DFT results

According to vdW-DF-C09, the (112̄0) facet of hexagonal MoP (8.0 Å film) has an electron work function of 4.59 eV.